Computed values

* Co₂Mo₂NiSi₄ (space group No. 156), (112̄0) surface plane, d_slab = 5.6 Å: DFT (PBEsol) surface formation energy 2.1 J m⁻²
* delta-tungsten mononitride, (112̄0) surface plane, d_slab = 7.2 Å: DFT (PBEsol) (remark: doubtful: it includes the strain energy of another functional's geometry) surface formation energy 2.5 J m⁻²
* Cu2InAlO4 (space group P-3m1), (10-10) surface, 5.3 Å film: PBE+D3(BJ) (remark: doubtful: it includes the strain energy of another functional's geometry) surface formation energy 1.0 J m⁻²
* TaP (space group I41md), (110) surface, 7.0 Å film: r2SCAN meta-GGA (remark: doubtful: it includes the strain energy of another functional's geometry) surface formation energy 2.4 J m⁻²